Simulation summary

[LAK on r2SCAN geometries] amorphous indium-zinc oxide (1:3 In:Zn), Zn atom (bonded to 4 O; 3.22 Å from the defect) at an O vacancy with one H 2.2 Å away (charge -1; as H on metal; the missing O was bonded to 1 In and 3 Zn; the metals nearest to the vacant site are Zn at 1.6 Å, In at 1.9 Å, Zn at 2.1 Å, Zn at 2.2 Å and Zn at 3.2 Å) (remark: such values missed their lab check; a learned potential made the glass; the structure isn't a minimum in HSE06; it may ionize in a larger cell; metals trap two of the electrons, and in HSE06 such forms are almost never as stable as charge +1): QCC C_Q for Zn-67 = 23.9 MHz
[DFT (r2SCAN)] amorphous gallium-zinc oxide (1:5 Ga:Zn), Zn atom (bonded to 4 O at 1.93 to 2.00 Å), quenched sample no. 7, free of defects (remark: such values missed their lab check; a learned potential made the glass): QCC C_Q for Zn-67 = 21.2 MHz, quadrupolar asymmetry parameter ηQ = 0.48